MoSi2 (moly disilicide) (space group I4/mmm, tetragonal), unsupported (110) film with a thickness of 2.94 nm, made, slab of 13 atomic layers, ordered H adlayer (5.6 atoms/nm²) on the top surface | RPBE on rescaled r²SCAN geometries | density of states at the Fermi level (per atom of the conductor) 0.197 states/(eV atom)
amorphous Si4O5N2, reaction Si-N + HBr → Si-Br + H-N of one molecule with one Si-N bond, at one 1.73 Å bond picked as typical, with the attacked Si bonded to 3 O and 1 N, and the leaving N to 3 Si at angles of 111° and 117° to the bond, at the transition state | r²SCAN+rVV10 (remark: a learned potential made the glass; the highest of 2 saddles; the attacked bond doesn't fully break) | imaginary wavenumber with the rest of the glass held still 1107 cm-1 | distance from the attacked Si to the leaving N 1.80 Å | distance from the attacked Si to the molecule's Br 3.44 Å | distance from the molecule's Br to the transferred H 1.83 Å | distance from the leaving N to the transferred H 1.35 Å
antiparallel BL CdCl2 in the AbC AcB → AbC BaC sliding transition, site letters run upward through the stack, cations lowercase and anions uppercase | optB86b-vdW (remark: not checked against measurements; this method probably binds layers somewhat too strongly) | interlayer binding energy 15.56 meV/Å² | sliding barrier 13.87 meV per unit cell | sliding barrier per area 1.098 meV/Å²
alpha-Al2O3 (space group R-3c), Hf on Al's site next to interstitial H, charge +1, spin 1/2, about C1 symmetry, nucleus: Al with 6 O at 1.89 to 1.93 Å and 1 H at 1.93 Å, 1.93 Å from the atom with the most spin | r²SCAN on HSE06 geometries (remark: this charge is never the stable one; the isotropic part lacks core polarization) | isotropic ²⁷Al hyperfine coupling a -16.5 MHz | axial ²⁷Al hyperfine coupling b (A∥ = a + 2b) 0.65 MHz
MgZnSe2 (space group P-4m2, tetragonal), point defect Te_Se, alloy with an ordered atomic arrangement | r²SCAN+rVV10 | distance from the Te atom to its nearest neighbour, Zn (charge +1) 2.65 Å | displacement of the Te atom from the lattice site (charge +1) 0.09 Å
free-standing (001) slab of antipolar orthorhombic (Pbca) Hf0.5Zr0.5O2 with 6 cation layers, hkl for a, b, c = 10.0, 5.2, 5.1 Å, Hf and Zr on alternating planes, no adsorbates, 1 Sr_Hf and 1 V_O in each 53 Å² surface cell, dopants in cation layer 1 | r²SCAN+rVV10 (remark: not checked against measurements; the k-mesh can miss a band edge) | ionisation energy (face near the dopants) 6.35 eV | ionisation energy (far face) 7.05 eV | electron affinity (face near the dopants) 2.44 eV | electron affinity (far face) 3.13 eV | theoretical band gap (counting any surface states) 3.9 eV
F-terminated Si0.5Ge0.5(100)-(2×1) surface with one F per dimer atom, etch step (*Ge)GeF3 → *GeF + GeF2(g) (GeF2 leaving; once the site has reacted with 2 F2), 1.22 nm² surface cell | transition-state theory on rev-vdW-DF2//r²SCAN+rVV10 (remark: r2SCAN+rVV10 missed its lab check on barriers; one random arrangement of the alloy; other bonds change too; the products lie above the transition state) | log10 of the rate constant of crossing the barrier in s⁻¹ (25 °C) -1.1 | log10 of the rate constant of crossing the barrier in s⁻¹ (250 °C) 5.1 | log10 of the rate constant of crossing the barrier in s⁻¹ (600 °C) 8.5
adsorbate-free MgO(100), ligand transfer O* + SiF4 → O-SiF3* + F*, which hands F to a top Mg atom (originally bonded to 5 O), 1.41 nm² surface cell | rev-vdW-DF2//r²SCAN+rVV10 (remark: not checked against measurements; includes a rearrangement of the surface) | reaction energy (from the separated reactants to the product) 0.25 eV
elementary step HCOOH(ad) → CHOH(ad) + O(ad) on acac-modified Rh(211) (ligand density 1.7 nm⁻²), 1.78 nm² cell, acac: acetylacetonate | rev-vdW-DF2 (remark: this method missed its lab check on clean surfaces' barriers; the clean surface's cell may differ in width) | energy of the transition state less that on the clean surface, both relative to the gas 0.09 eV
the reaction Ru(C6H6)(chd)* → Ru(cyclo[CCHCHCHCHCH])(chd)* + H* on Ru(0001) precovered with 2.5 CN per nm², 1.59 nm² cell, chd: 1,3-cyclohexadiene | harmonic transition-state theory on rev-vdW-DF2 (remark: this method missed its lab check on clean surfaces' barriers; an adsorbate's ring lies on the surface, and has nearly left its metal) | log10 of the backward rate constant in s⁻¹ (300 °C, per site at unit coverages) -17.1
Al7BN8 (space group Cm), Bi substitutional on Al, ordered alloy, Wyckoff 4b, NN: 4 N, d_avg = 1.88 Å, Δμi = 0 vs. pure elements | HSE06 (remark: not checked against measurements) | formation energy with Fermi level at valence band top (charge -2) 16.11 eV
Ti–N bond breaking by H2PO4⁻(aq) in the Ti(OH)3-NHTi(OH)3 cluster model of an oxidized Ti nitride surface, 1 M etchant, 3 more waters treated explicitly, bond from the metal to the incoming group forms first | ωB97M-V/C-PCM//B3LYP-D4 (remark: this method missed its lab check; the change with temperature is unreliable; a lower path may exist; another path, with a much lower barrier, may be taken instead; the metal has fewer neighbors than in many solids, so may react far more easily than its film; the metal may hold too few waters; ωB97M-V's barriers on metals are below measured ones; forms with a further bridge, which can be much lower, were left out) | log10 of the Eyring rate per bond in s⁻¹ (80 °C, 1 mol/L of etchant) 7.1 | log10 of the Eyring rate per bond in s⁻¹ (160 °C, 1 mol/L of etchant) 8.4